First-principles data

HSE06 gives the (11-20) surface plane of C<sub>3</sub>NbTaTi<sub>2</sub> (#160) (d<sub>slab</sub> = 7.7 Å) a near-Fermi-level density of states (DOS, window half-width ≈ 0.2 eV) of 0.317 states/eV per atom.
optB88-vdW predicts that iron on the zinc site in B3 OZn (1 out of 16) (remark: doubtful: the moment doesn't fit the electron count, so bands are partly filled on this k-mesh) has a net spin magnetic moment per cell of 4.407 μB and a maximum local spin moment of 3.629 μB.
MS-PBEl gives iodine on the sulfur site (site 2 of 3) in S<sub>3</sub>Zr (#11) (1 out of 24) (remark: doubtful: it includes the strain energy of another functional's geometry) a substitution energy of 1.1 eV.
N12 predicts that LiLuS2 (I41/amd) has an average electron effective mass of 0.38 m_e.
r2SCAN+D3(BJ) predicts that GaIn<sub>5</sub>S<sub>3</sub>Se<sub>3</sub> (#156) has a heat of formation of -0.7 eV atom⁻¹.
vdW-DF-cx gives FePt4Pd4 (I4/mmm) a net magnetic moment μ of 0.6 μB/atom.
rMS-RPBEl gives cesium on the barium site in Ba<sub>2</sub>GaIrN (#123) (1 out of 12) a near-Fermi-level density of states (DOS, window half-width ≈ 0.4 eV) of 0.590 states/eV per atom.
LDA predicts that zinc on the gallium site in Ca<sub>5</sub>Ga<sub>2</sub>In (#140) (12.5% Zn-doped) has a near-Fermi-level density of states (DOS, window half-width ≈ 0.4 eV) of 0.861 states/eV per atom.
PBEsol predicts that the (11-20) surface of In2Al2BAs5 (R3m) (8.0 Å film) has a VBM depth below vacuum of 5.0 eV.
PET-OMAD-S (machine-learned potential) predicts that C<sub>3</sub>GaGe<sub>8</sub>Sn<sub>6</sub> (#1) (well-separated dopants) has a pair interaction energy (negative = attractive) of -0.005 eV.
HSE06 predicts that the (100) surface plane of GaI<sub>5</sub>Rb<sub>4</sub> (#79) (d<sub>slab</sub> = 11.2 Å) has a calculated E<sub>gap</sub> of 4.1 eV.
revTPSS gives a neutral Hf vacancy in YHfSb (P4/nmm) (24-atom cell, from the pure elements) (remark: doubtful: it includes the strain energy of another functional's geometry) a defect formation enthalpy ΔH<sub>f</sub> of 1.8 eV.
r2SCAN predicts that the (100) surface of LaZnAs2 (P4/nmm) (8.1 Å film) has a near-Fermi-level density of states (DOS, window half-width ≈ 0.2 eV) of 0.180 states/eV per atom.
WC gives the (0001) surface plane of CrRu<sub>3</sub> (#194) (d<sub>slab</sub> = 6.3 Å) (remark: doubtful: it includes the strain energy of another functional's geometry) a surface energy of 2.9 J/m2.
MACE-MPA-0 (machine-learned potential) gives Br substituting for Cl (3-fold site) in Y2NCl3 (Pbcn) (1 in 12) a substitution energy of 0.5 eV.
HSE06 gives the (100) surface plane of AlAs<sub>3</sub>BGa (#44) (d<sub>slab</sub> = 9.4 Å) a CBM depth below vacuum of 4.6 eV.